Simulation summary

* Tl3CuAs2Se2 in P-4m2: r2SCAN (remark: doubtful) κph ∥ c at room temperature 2.710 W m-1 K-1
* Ga2InSb3 in P6_3mc: PBEsol (remark: doubtful) κph ∥ c at room temperature 7.871 W m-1 K-1
* ordered Mg0.5Cd0.5O in R3m: PBEsol (remark: doubtful: two programs disagree under PBEsol) κph ∥ c at room temperature 13.83 W m-1 K-1
* ordered Cd0.5Hg0.5Te in P-4m2, superlattice with 4/4 periodicity: r2SCAN (remark: doubtful) κph ∥ c at room temperature 1.057 W m-1 K-1
* Al3YSc2N6 in P3m1: PBEsol (remark: doubtful) κph ∥ c at room temperature 8.200 W m-1 K-1
* ZnLiCsSe2 in I-4m2: r2SCAN (remark: doubtful) κph ∥ c at room temperature 1.280 W m-1 K-1
* 2H delafossite silver aluminium oxide: PBEsol (remark: doubtful: two programs disagree under PBEsol) κph ∥ c at room temperature 33.35 W m-1 K-1
* ScBaSe2F in P4/mmm: r2SCAN (remark: doubtful) κph ∥ c at room temperature 7.652 W m-1 K-1
* ordered Mg0.4Zn0.6S0.8Te0.2 in R3m: r2SCAN (remark: doubtful) κph ∥ c at room temperature 3.458 W m-1 K-1
* ordered Ga0.6Al0.4Sb in R3m: PBEsol (remark: doubtful: two programs disagree under PBEsol) κph ∥ c at room temperature 25.60 W m-1 K-1
* 2H-tungsten(IV) selenide in P6_3/mmc: rVV10 (remark: doubtful) κph ∥ c at room temperature 2.793 W m-1 K-1 [experimental value: thermal conductivity = 2 W/(m K) (along c, bulk)]
* Sn3Ti2C5 in P3m1: r2SCAN (remark: doubtful) κph ∥ c at room temperature 27.14 W m-1 K-1
* HfSeS in P3m1, superlattice with 1/1 periodicity: rev-vdW-DF2 (remark: doubtful: two programs disagree under rev-vdW-DF2) κph ∥ c at room temperature 2.787 W m-1 K-1
* ε-indium(II) selenide in P-6m2: rev-vdW-DF2 (remark: doubtful: two programs disagree under rev-vdW-DF2) κph ∥ c at room temperature 1.266 W m-1 K-1 [experimental value: InSe (γ, R3m): thermal conductivity = 1.74 W/(m K) (along c)]
* MgCd3S4 in P3m1: PBEsol (remark: doubtful) κph ∥ c at room temperature 7.213 W m-1 K-1
* BaMg2P2 in I4/mmm: PBEsol (remark: doubtful: two programs disagree under PBEsol) κph ∥ c at room temperature 1.908 W m-1 K-1
* alpha-platinic oxide in P6_3mc, -2% (0001) biaxial strain: r2SCAN+D3(BJ) (remark: doubtful) κph ∥ c at room temperature 3.306 W m-1 K-1
* PbSnO3 in R-3: PBEsol (remark: doubtful: two programs disagree under PBEsol) κph ∥ c at room temperature 1.154 W m-1 K-1
* Mg3BN3 in P4/mmm, started as P4/mmm: PBEsol (remark: doubtful) κph ∥ c at room temperature 10.97 W m-1 K-1
* ordered In0.6Al0.4P0.8Sb0.2 in R3m: PBEsol (remark: doubtful) κph ∥ c at room temperature 19.84 W m-1 K-1
* Zn2MgTe3 in P-4m2: r2SCAN (remark: doubtful: two programs disagree under PBEsol) κph ∥ c at room temperature 8.476 W m-1 K-1
* ordered CdS0.8Te0.2 in R3m: r2SCAN (remark: doubtful) κph ∥ c at room temperature 2.657 W m-1 K-1
* CuAl3P2Se2 in P-4m2: r2SCAN (remark: doubtful) κph ∥ c at room temperature 4.729 W m-1 K-1
* ordered Ga0.2Al0.8As0.6P0.4 in R3m: r2SCAN (remark: doubtful) κph ∥ c at room temperature 32.05 W m-1 K-1
* Föppl-structure dilithium peroxide, +1.6% (0001) biaxial strain: PBEsol (remark: doubtful) κph ∥ c at room temperature 3.832 W m-1 K-1
* delafossite ScCuO2 in R-3m, -2.4% uniaxial strain along [0001]: r2SCAN (remark: doubtful: two programs disagree under PBEsol) κph ∥ c at room temperature 24.32 W m-1 K-1
* In5P4As in R3m: r2SCAN (remark: doubtful) κph ∥ c at room temperature 27.26 W m-1 K-1
* Zn3Hg2MgSe6 in P3m1: PBEsol (remark: doubtful) κph ∥ c at room temperature 0.872 W m-1 K-1
* MgCN2 (magnesium carbodiimide) in R-3m: r2SCAN (remark: doubtful) κph ∥ c at room temperature 31.20 W m-1 K-1
* BN (boron nitride) in P-6m2, external pressure of 3 GPa: rev-vdW-DF2 (remark: doubtful) κph ∥ c at room temperature 13.09 W m-1 K-1 [experimental value: BN (hexagonal, P63/mmc) at ambient pressure: thermal conductivity = 1.7 W/(m K) (polycrystal, along c, 298 K, pyrolytic BN, textured)]
* B5P2As2Sb in R3m: r2SCAN (remark: doubtful) κph ∥ c at room temperature 75.22 W m-1 K-1
* ordered Cd0.5Zn0.5S0.75Se0.25 in R3m: r2SCAN (remark: doubtful) κph ∥ c at room temperature 6.385 W m-1 K-1